Calculated properties

GGA-PBEsol gives a neutral Sn vacancy in PtPdSn4 (space group P4/mmm) (24-atom cell, from the pure elements) a defect formation energy of 1.1 eV.

LDA predicts that Ag$_{11}$CuSn$_{3}$Sb (space group Pmm2) has a near-Fermi-level density of states (DOS, window half-width ≈ 0.4 eV) of 0.267 states/eV per atom.